* orthorhombic WIrCo<sub>2</sub> intermetallic in Amm2, orthorhombic: DFT (PBEsol) V/N 12.4 Å3/atom
* tetragonal Au<sub>4</sub>Ni intermetallic in I4/mmm, tetragonal: DFT (PBEsol) V/N 15.6 Å3/atom
* monoclinic MgZnC<sub>3</sub> (magnesium zinc carbide) in P2/m, monoclinic, superlattice, 1/1 stacking: HSE06 hybrid DFT V/N 12.3 Å3/atom
* tetragonal BLaNRh in P4/nmm, tetragonal: TM V/N 13.9 Å3/atom